Formula, System, Method, Remark, Energy relative to the average of the two neighboring charge states (positive if this form is never stable) [eV]
"In-Ga-Zn oxide (amorphous, 1:3:6 metal atomic ratio)", "O vacancy holding one H (charge 0; as H on metal; the missing O was bonded to 2 Ga and 2 Zn; nearest metals Ga at 1.8 Å, Ga at 2.1 Å, Zn at 2.5 Å, Zn at 2.9 Å and Zn at 2.9 Å)", HSE06, not checked against measurements; a learned potential made the glass, 1.60